Calculated properties

Within HSE06 on r2SCAN geometries, an O atom (bonded to 4 In; 3.08 Å from the defect) at an O vacancy (charge 0; the missing O was bonded to 4 In; nearest metals In at 1.6 Å, In at 1.8 Å, In at 2.2 Å, In at 2.5 Å and In at 3.6 Å) in amorphous In$_2$O$_3$ (a-In$_2$O$_3$) (remark: such values missed their lab check; a learned potential made the glass) is found to have a ¹⁷O quadrupole coupling C_Q (eQV_zz/h) of -2.54 MHz. Within r²SCAN, an O atom (bonded to 1 In, 1 Ga and 2 Zn; 3.27 Å from the defect) at interstitial H (charge -1; as H on metal; nearest metals In at 1.9 Å, In at 1.9 Å, Ga at 2.8 Å, Ga at 2.8 Å and Zn at 3.2 Å) in amorphous InGaZnO4 (remark: such values missed their lab check; a learned potential made the glass; usually not the lowest form at this charge; includes a lasting rearrangement of the glass) is found to have a ¹⁷O quadrupole coupling C_Q (eQV_zz/h) of 4.57 MHz and an asymmetry parameter η of the electric field gradient tensor of 0.23. An O atom (neighbours Ga at 1.81 Å (which has 4 O), Ga at 1.87 Å (4 O), Ga at 1.91 Å (4 O); 2.42 Å from the defect) at an O vacancy (charge +2; the missing O was bonded to 2 In and 2 Ga; nearest metals Ga at 2.3 Å, In at 2.3 Å, Ga at 2.6 Å, In at 2.6 Å and In at 3.4 Å) in In-Ga-Zn oxide (amorphous, 4:2:3 metal atomic ratio) was studied in r²SCAN (remark: such values missed their lab check; a learned potential made the glass), where its ¹⁷O quadrupole coupling C_Q (eQV_zz/h) equals 5.88 MHz and its asymmetry parameter η of the electric field gradient tensor equals 0.28. Within HSE06 on r2SCAN geometries, an O atom (bonded to 2 In and 2 Zn; to 3 In and 2 Zn without the defect; 2.65 Å from the defect) at an O vacancy holding one H (charge +1; as H on metal; the missing O was bonded to 3 In and 1 Zn; nearest metals In at 2.0 Å, In at 2.4 Å, In at 2.5 Å, Zn at 2.9 Å and In at 3.4 Å) in amorphous In-Ga-Zn oxide (In:Ga:Zn = 5:1:3) (remark: such values missed their lab check; a learned potential made the glass; the structure isn't a minimum in HSE06) is found to have a ¹⁷O quadrupole coupling C_Q (eQV_zz/h) of -2.02 MHz. Within LAK on r2SCAN geometries, an O atom (bonded to 1 In and 2 Ga; 2.83 Å from the defect) at interstitial H (charge -1; as H on metal; nearest metals Ga at 1.8 Å, In at 1.9 Å, In at 2.7 Å, Ga at 2.9 Å and Ga at 3.4 Å) in amorphous In-Ga oxide (In:Ga = 1:2) (remark: such values missed their lab check; a learned potential made the glass; usually not the lowest form at this charge) is found to have a ¹⁷O quadrupole coupling C_Q (eQV_zz/h) of 4.02 MHz. Within HSE06 on r2SCAN geometries, an O atom (bonded to 2 In and 2 Ga at 1.88 to 2.19 Å) in non-crystalline In-Ga oxide of metal composition In:Ga = 3:1 (sample 4, generated by quenching, no defect introduced) (remark: such values missed their lab check; a learned potential made the glass) is found to have a ¹⁷O quadrupole coupling C_Q (eQV_zz/h) of -2.74 MHz. Within r²SCAN, an O atom (bonded to 2 In and 1 Ga; 2.99 Å from the defect) at interstitial H (charge -1; as H on metal; nearest metals Ga at 1.8 Å, Zn at 1.9 Å, In at 2.0 Å, Ga at 3.3 Å and Zn at 3.7 Å) in In-Ga-Zn oxide (amorphous, 2:2:1 metal atomic ratio) (remark: such values missed their lab check; a learned potential made the glass; usually not the lowest form at this charge) is found to have a ¹⁷O quadrupole coupling C_Q (eQV_zz/h) of 4.84 MHz and an asymmetry parameter η of the electric field gradient tensor of 0.75. An O atom (bonded to 1 Ga and 2 Zn; 3.01 Å from the defect) at an O vacancy (charge 0; the missing O was bonded to 3 Ga; nearest metals Ga at 1.4 Å, Ga at 1.6 Å, Ga at 2.3 Å, Zn at 3.2 Å and Ga at 3.3 Å) in non-crystalline Ga-Zn oxide of metal composition Ga:Zn = 2:1 was studied in HSE06 on r2SCAN geometries (remark: such values missed their lab check; a learned potential made the glass), where its ¹⁷O quadrupole coupling C_Q (eQV_zz/h) equals -4.70 MHz. Within LAK on r2SCAN geometries, an O atom (bonded to 1 In, 1 Ga and 1 Zn at 1.79 to 2.15 Å) in In-Ga-Zn oxide (amorphous, 1:2:1 metal atomic ratio) (sample 2, generated by quenching, no defect introduced) (remark: such values missed their lab check; a learned potential made the glass) is found to have a ¹⁷O quadrupole coupling C_Q (eQV_zz/h) of 5.13 MHz. An O atom (bonded to 1 In and 3 Zn at 1.96 to 2.32 Å) in non-crystalline In-Zn oxide of metal composition In:Zn = 1:3 (sample 3, generated by quenching, no defect introduced) was studied in r2SCAN with semicore states (remark: such values missed their lab check; a learned potential made the glass), where its ¹⁷O quadrupole coupling C_Q (eQV_zz/h) equals -2.50 MHz. An O atom (bonded to 1 Ga and 3 Zn; 2.76 Å from the defect) at an O vacancy holding one H (charge -1; as H on metal; the missing O was bonded to 1 In, 1 Ga and 1 Zn; nearest metals Ga at 1.6 Å, In at 2.2 Å, Zn at 2.9 Å, In at 3.3 Å and In at 3.5 Å) in In-Ga-Zn oxide (amorphous, 5:1:6 metal atomic ratio) was studied in r²SCAN (remark: such values missed their lab check; a learned potential made the glass; it may ionize in a larger cell; metals trap two of the electrons, and in HSE06 such forms are almost never as stable as charge +1), where its ¹⁷O quadrupole coupling C_Q (eQV_zz/h) equals 3.73 MHz and its asymmetry parameter η of the electric field gradient tensor equals 0.37. Within r²SCAN, an O atom (bonded to 3 Ga; 2.87 Å from the defect) at an O vacancy holding two H (charge +2; as one H on metal and a hydroxyl; the missing O was bonded to 2 In and 1 Ga; nearest metals Ga at 1.9 Å, In at 2.3 Å, In at 2.3 Å, Ga at 3.6 Å and In at 3.7 Å) in non-crystalline In-Ga oxide of metal composition In:Ga = 1:1 (remark: such values missed their lab check; a learned potential made the glass) is found to have a ¹⁷O quadrupole coupling C_Q (eQV_zz/h) of 5.84 MHz and an asymmetry parameter η of the electric field gradient tensor of 0.68. An O atom (bonded to 2 Ga and 1 Zn at 1.83 to 1.94 Å) in In-Ga-Zn oxide (amorphous, 1:3:2 metal atomic ratio) (sample 7, generated by quenching, no defect introduced) was studied in HSE06 on r2SCAN geometries (remark: such values missed their lab check; a learned potential made the glass), where its ¹⁷O quadrupole coupling C_Q (eQV_zz/h) equals 5.90 MHz. An O atom (bonded to 1 In and 2 Ga; 3.35 Å from the defect) at an O vacancy (charge +2; the missing O was bonded to 1 In and 2 Ga; nearest metals Ga at 2.4 Å, In at 2.5 Å, Ga at 2.9 Å, Ga at 2.9 Å and Ga at 3.3 Å) in In-Ga-Zn oxide (amorphous, 1:4:1 metal atomic ratio) was studied in LAK on r2SCAN geometries (remark: such values missed their lab check; a learned potential made the glass), where its ¹⁷O quadrupole coupling C_Q (eQV_zz/h) equals 4.72 MHz. Within r²SCAN, an O atom (bonded to 2 In and 2 Zn; 3.35 Å from the defect) at interstitial H (charge +1; as a hydroxyl; nearest metals Zn at 2.3 Å, Ga at 2.4 Å, Zn at 2.7 Å, In at 2.8 Å and Ga at 2.9 Å) in amorphous In-Ga-Zn oxide (In:Ga:Zn = 3:1:2) (remark: such values missed their lab check; a learned potential made the glass) is found to have a ¹⁷O quadrupole coupling C_Q (eQV_zz/h) of -2.61 MHz and an asymmetry parameter η of the electric field gradient tensor of 0.14. An O atom (bonded to 4 In; to 3 In without the defect; 2.61 Å from the defect) at interstitial H (charge -1; as H on metal; nearest metals In at 1.8 Å, Ga at 1.9 Å, In at 2.8 Å, In at 3.0 Å and In at 3.2 Å) in In-Ga-Zn oxide (amorphous, 3:1:1 metal atomic ratio) was studied in LAK on r2SCAN geometries (remark: such values missed their lab check; a learned potential made the glass; usually not the lowest form at this charge), where its ¹⁷O quadrupole coupling C_Q (eQV_zz/h) equals -1.73 MHz.